Computed values

We ran r2SCAN+rVV10 on a free-standing (100) slab of antipolar orthorhombic (Pbca) HfO₂ with 6 cation layers (indexed on a 10.0 × 5.2 × 5.0 Å cell, 1×2 cell, bare) (remark: not checked against measurements) and found that its surface formation energy (mean of both faces) is 2.37 J/m^2, its energy difference E − Em (m: bulk monoclinic P21/c phase) is 671.8 meV per cation, its polymorph energy of the bulk from which the slab was cut, measured from the monoclinic (P21/c) bulk is 24.0 meV per cation and its magnitude of the vacuum-level step across the film is 0.01 eV.
We ran HSE06 ΔSCF on r2SCAN+rVV10 geometries on a C atom (bonded to H and 2 C; one of 5 alike) of intact adsorbed aniline on bare AlN(101̄0) surface (coverage 1.08 per nm²) (remark: not checked against measurements) and found that its core-level C 1s binding-energy shift (relative to C bonded to H and 2 C in gaseous aniline, 1.39 and 1.40 Å from its heavy neighbours) is 0.50 eV.
When AlHI₂(a) → AlHI(a) + I(a) on the Cu(111) facet is calculated with rev-vdW-DF2 (remark: this method puts whole depositions too far uphill; an adsorbate has partly split), the reaction energy E_rxn, non-interacting separate adsorbates is 0.02 eV.
When H₂_ad → 2 H_ad on Ru(0001) with a preadsorbed O layer of 11.8 atoms nm⁻² (1.02 nm² cell) is calculated with harmonic transition-state theory on RPBE//rev-vdW-DF2 (remark: a stray imaginary mode, so a lower structure may lie near), the log10 of the rate constant of the forward reaction in s⁻¹ at 200 °C is 5.2, the log10 of the rate constant of the forward reaction in s⁻¹ at 300 °C is 6.0 and the log10 of the rate constant of the forward reaction in s⁻¹ at 400 °C is 6.5.
We ran r2SCAN+rVV10 with HSE06 band edges on Br_Te in alpha-GeTe (with the pure elements as reservoirs) (remark: not checked against measurements) and found that its defect formation energy at mid-gap is 0.19 eV and its most stable charge state with the Fermi level at midgap is 1 e.
We ran HSE06-D3(BJ)//r2SCAN+rVV10 on the reaction CH3* → CH3(g) (desorption of a radical) at a surface N atom on GaN(0001̄) surface with spectator H adatoms away from the reaction site (H on three top atoms in four, a neighbouring N bears H, 1.05 nm² cell) (remark: not checked against measurements) and found that its E_desorption is 3.95 eV.
When CsCl-type RhMg ((110) top surface, current along [001], single crystal with fully diffuse surfaces) is calculated with r2SCAN + a Boltzmann size-effect model (remark: not checked against measurements; its bulk resistivity comes from a calculation that missed its lab check), the 295 K resistivity of a square nanowire, 5 nm × 5 nm cross-section is 16.7 μΩ-cm, the 295 K resistivity of a square nanowire, 10 nm × 10 nm cross-section is 10.5 μΩ-cm and the 295 K resistivity of a square nanowire, 20 nm × 20 nm cross-section is 7.26 μΩ-cm.
We ran r2SCAN+rVV10 on one Pt ad-atom on Pt(111), θ_O = 1/4 (remark: this method missed its lab check on metal adatoms; the adatom is metastable, as it's lower once it enters or rearranges the surface; the program warned about an electronic state; the added element's arrangement is assumed) and found that its adatom binding energy relative to the free atom (negative = bound) is -4.253 eV.
We ran r2SCAN with a full core hole on an O atom (neighbours In at 2.08 Å (which has 5 O), In at 2.11 Å (6 O), In at 2.16 Å (5 O)) in amorphous In-Ga-Zn-O (In:Ga:Zn = 3:1:1) (defect-free, quenched sample 3, 1 eV broadening, energy scale calibrated to ZnO's measured peak) (remark: not checked against measurements; a learned potential made the glass) and found that its cross section at the 1st of 3 maxima in the O K-edge NEXAFS spectrum is 0.96 Mb, its O K-edge XAS peak cross-section (peak 2 of 3) is 1.02 Mb and its oxygen K-edge X-ray absorption cross section at peak 3 of 3 is 0.37 Mb.
We ran r2SCAN on a Zn atom (bonded to 5 O at 1.98 to 2.12 Å) in amorphous In-Ga-Zn-O (In:Ga:Zn = 1:1:2) (defect-free, quenched sample 6) (remark: such values missed their lab check; a learned potential made the glass) and found that its C_Q (e²qQ/h) of ⁶⁷Zn is 24.2 MHz and its quadrupolar asymmetry is 0.54.
When the polar Pca2₁ phase of ZrO₂ with 3.12 cat.% Gd and 3.12 cat.% Nb (stress-free, one quasi-random Zr30GdNbO64 cell) is calculated with r2SCAN+rVV10 (remark: not checked against measurements), the ε∞ (mean) is 5.09.
When the initial uptake of MoCl5 after the inhibitor bis(dimethylamino)dimethylsilane (100 Pa; a layer with a one-molecule gap in each cell wherever it stays) on clean Mo(110) versus NH₂-terminated AlN(0001) with one quarter of the top Al atoms carrying NH₃ instead (precursor at 10 Pa) is calculated with transition-state theory on rev-vdW-DF2//r2SCAN+rVV10 (no better than guessing on published processes) (remark: this method missed its lab check on sticking probabilities; first steps on ideal surfaces, not a film's selectivity; this approach missed its lab check on selectivity; uptake on AlN may be too low; uptake on Mo(110) is rough), the log10 of the Mo(110)/AlN uptake rate ratio at 250 °C is 4.6, the log10 of the Mo(110)/AlN uptake rate ratio at 400 °C is 4.7 and the log10 of the Mo(110)/AlN uptake rate ratio at 550 °C is 4.7.
When C [Fd3̄m, cubic] (in compression along [111], other stresses relaxed) is calculated with r2SCAN, the transverse strain along [11̄0] at 12% compressive strain is 1.0 %, the transverse strain along [11̄0] at 14% compressive strain is 1.3 %, the transverse strain along [11̄0] at 16% compressive strain is 1.6 %, the transverse strain along [11̄0] at 18% compressive strain is 2.0 %, the transverse strain along [11̄0] at 20% compressive strain is 2.5 % and the transverse strain along [11̄0] at 22% compressive strain is 3.2 %.
When the reaction Al(acac)(CH3)* → Al(acac)* + CH3* on Rh(111) (acac: acetylacetonate) is calculated with RPBE//rev-vdW-DF2 (remark: this method puts whole depositions too far uphill), the reaction energy E_rxn, non-interacting separate adsorbates is -0.34 eV.
We ran one-shot HSE06 on r2SCAN+rVV10 orbitals and geometries on an unsupported 8-cation-layer Hf₀.₅Zr₀.₅O₂ (1̄11) slab cleaved from the monoclinic P21/c phase (Hf and Zr in alternate planes, with 4 × (O replaced by 2 F) on each face per 44 Å² cell) (remark: this method missed its lab check; the k-mesh can miss a band edge) and found that its bulk-referenced IP of the surface with the higher vacuum energy is 10.66 eV and its IP (bulk VBM, lower-vacuum-level side) is 10.34 eV.
When the gas-phase reaction Hf(NEtMe)(OMe)3 → Hf(OMe)3 + NEtMe is calculated with a collision-limit estimate on CCSD(T)//PBE0-D3(BJ) (remark: not checked against measurements), the upper-bound log10 k(p→∞) at 200 °C, with k in s⁻¹ is -20.9, the upper-bound log10 k(p→∞) at 300 °C, with k in s⁻¹ is -13.6 and the upper-bound log10 k(p→∞) at 400 °C, with k in s⁻¹ is -8.4.
We ran RPBE on rescaled PBEsol geometries on the [112̄]-oriented open step edge on the (111) face of CoSi₂ (fluorite structure, unreconstructed, terrace ending in a whole Si-Co-Si layer, one layer high, from the vicinal (375) surface with terraces 9.4 Å wide, second lowest-energy edge termination in PBEsol at midway chemical potentials, whose least coordinated atom is Si with 5 neighbours, stoichiometric) (remark: such dipoles came out smaller than the few measured ones) and found that its dipole moment per step-edge period μ_step (positive for a work function decrease) is 0.421 D.
When gas-phase negative ion formation via e⁻ + SiH₂(PH₃) → SiH(PH₃)⁻ + H is calculated with PBE0-D3(BJ)//ωB97X-D3(BJ) (remark: not checked against measurements), the 0 K thermochemical limit for the reaction is 2.40 eV.
We ran r2SCAN on the bound Cl–vacancy pair, with the vacancy on the Al site, in AlNi [Pm3̄m, cubic] (Cl next to 8 Ni and 5 Al) and found that its net Bader charge of chlorine is -0.71 e and its V_Bader(Cl) is 15.4 Å^3.
When dissociative electron ionisation of an isolated IrCl(NH₂) molecule giving neutral Ir(NH₂), Cl⁺ and 2 outgoing electrons is calculated with B2GP-PLYP-D3(BJ)//ωB97X-D3(BJ) (remark: not checked against measurements; a ground state's spin is unsure; spin-contaminated), the 0 K thermochemical limit for the reaction is 16.66 eV.
We ran transition-state theory on ωB97M-V//r2SCAN+rVV10 on the reaction O-[C3H7Cl2Si]* + MoO2Cl2 → O-MoOCl2(O[C3H7Cl2Si])* at a full inhibitor layer of trichloro(propyl)silane (bound by Si(nPr)Cl3 + H* → SiC3H7Cl2* + HCl; 2.7 per nm²), less one molecule per cell, on OH-terminated amorphous Al₂O₃ (7.2 OH nm⁻²) (1.11 nm² cell, gas at 10 Pa) (remark: not checked against measurements; from a constrained structure, not a true saddle; one patch of a glass that a learned potential made; the product can fall back, so it assumes a further step that takes 1 s; the slab has a lower form; with estimated vibrations) and found that its log10 of the net turnover frequency in s⁻¹ at 250 °C, neglecting competing reactions is -5.8, its log10 of the net turnover frequency in s⁻¹ at 400 °C, neglecting competing reactions is -7.7 and its log10 of the net turnover frequency in s⁻¹ at 550 °C, neglecting competing reactions is -8.9.
We ran a collision-limit estimate on ωB97M(2)//PBE0-D3(BJ) on the gas-phase reaction ReCp(vtms)(CO)2 → ReCp(vtms)(CO) + CO (vtms: vinyltrimethylsilane) (remark: not checked against measurements) and found that its upper-bound log10 k(p→∞) at 200 °C, with k in s⁻¹ is -5.8, its upper-bound log10 k(p→∞) at 300 °C, with k in s⁻¹ is -1.7 and its upper-bound log10 k(p→∞) at 400 °C, with k in s⁻¹ is 1.1.
When the etch step Br2(g) → Br (near the surface, with no covalent bond to it) + Br (on its neighbour Si), with none of the surface's bonds parted, where Br isn't free, but shares its unpaired electron with Br, 2.9 Å away (the first reaction of Br2 near the Si-Si back bond of (*Si)2(*SiBr)SiBr) on Si(100)-(2×1), with one Br on each dimer atom (1.18 nm² cell) is calculated with rev-vdW-DF2//r2SCAN+rVV10 (remark: r2SCAN+rVV10 missed its lab check on barriers; a higher saddle may lie on the way; a lower path may exist; a spin crossing wasn't calculated; a structure isn't fully relaxed; another bond may react more easily; the saddle may be that of another motion), the intrinsic activation energy (relative to the adsorbed reactant) is 1.45 eV, the transition state energy with respect to the separated reactants is 1.22 eV, the reverse barrier is 0.04 eV and the overall energy barrier (largest energy rise from any state to any later state) is 1.45 eV.
When the reaction SiH2Cl* → SiH2* + Cl* (decomposition of an adsorbed fragment; the group's Cl moves to a surface Si atom that is three or more bonds from its site, and its Si atom bonds to a surface Ge atom that is two bonds from its site) at the two atoms of one dimer (Si-SiH2Cl and Si-Cl) on otherwise clean Si0.5Ge0.5(001)-2×1, strained to the lattice of Si (−2.0%) (2.36 nm² cell) is calculated with HSE06-D3(BJ)//r2SCAN+rVV10 (remark: not checked against measurements; a state with two lone dangling bonds may have a lower, spin-polarized form; one random arrangement of the alloy; the reference surface relaxed to a lower form), the energy change of the reaction is -0.09 eV.
When an O atom (neighbours Zn at 1.89 Å (which has 3 O), Zn at 1.95 Å (4 O), Zn at 1.99 Å (4 O), Zn at 2.19 Å (4 O); 2.89 Å from the defect) at an O vacancy holding one H (charge 0; as H on metal; the missing O was bonded to 4 Zn; nearest metals Zn at 1.5 Å, Zn at 2.3 Å, Zn at 2.9 Å, Zn at 3.1 Å and Zn at 3.2 Å) in amorphous In-Ga-Zn-O (In:Ga:Zn = 1:1:4) is calculated with r2SCAN (remark: a learned potential made the glass; it may ionize in a larger cell; this form is never the stable one in HSE06), the s contribution to the local spin moment in the PAW sphere is 0.005 electrons and the spin-up minus spin-down p occupancy of the atom's PAW sphere is 0.038 electrons.
We ran HSE06 on amorphous gallium zinc oxide (Ga:Zn = 5:1 in atomic ratio) with interstitial oxygen (at a site where it rests at charge 0 as a peroxide ion, with O bonded to Ga at 1.84 Å, and O bonded to Ga at 1.87 Å, Ga at 1.93 Å) (remark: a learned potential made the glass; not checked against measurements, and a related check on crystals missed; one site in one model) and found that its trap level Et − Ev (0/-2) is 1.74 eV.
When substitutional P at the Nb site 3.3 Å below the Si-terminated NbSi₂(101̄2) surface (P relaxes off the site) is calculated with RPBE on rescaled rev-vdW-DF2 geometries (remark: the same calculation in rev-vdW-DF2 missed its lab check on pure metals; metastable, as a structure with a displaced host atom lies lower; reference state: metastable, as a structure with a displaced host atom lies lower), the segregation energy E_seg with respect to the same type of site at a depth of 4.1 Å (negative if this site is favoured) is -0.48 eV.
When Si(CH₃)(N(C(CH₃)(NCH₃))(CH₃))* on Co(0001) is calculated with rev-vdW-DF2 (remark: this method missed its lab check), the E_form using CH₄, NH₃, SiH₄ and H₂ gases as references is 2.35 eV.
We ran LAK on r2SCAN geometries on a Zn atom (bonded to 4 O; 3.95 Å from the defect) at an O vacancy (charge +2; the missing O was bonded to 4 In; nearest metals In at 2.2 Å, In at 2.4 Å, In at 2.4 Å, In at 2.4 Å and Zn at 3.6 Å) in amorphous In-Ga-Zn oxide (In:Ga:Zn = 5:1:3) (remark: such values missed their lab check; a learned potential made the glass) and found that its C_Q (e²qQ/h) of ⁶⁷Zn is -23.8 MHz.
When La-doped monoclinic Hf₀.₅Zr₀.₅O₂ (P21/c) with La on 6.25% of cation sites and charge-compensating vacancies on 1.56% of O sites (clamped to the polar phase's (111) plane at -3% biaxial strain, in its own lowest orientation, one quasi-random Hf15Zr15La2O63 cell) is calculated with r2SCAN+rVV10, the Q_Bader(La), mean is 2.13 e, the Q_Bader(Hf), mean is 2.71 e, the Q_Bader(Zr), mean is 2.67 e and the Q_Bader(O), mean is -1.35 e.
When the gas-phase reaction SiBrCl3 → SiCl3 + Br is calculated with ωB97M(2)//PBE0-D3(BJ), the ΔrH(298 K) is 385.8 kJ/mol.
We ran r2SCAN+rVV10//rev-vdW-DF2 on SiH₄* dissociation to SiH₃* + H* on Cl/Mo(110) with 5.3 Cl atoms/nm² (1.12 nm² cell) (remark: the same calculation in rev-vdW-DF2 missed its lab check on clean surfaces' barriers; the layer rearranges into a higher form than its reference, and a lower one may exist; it may split as it lands) and found that its activation energy from the adsorbed reactant is 0.05 eV.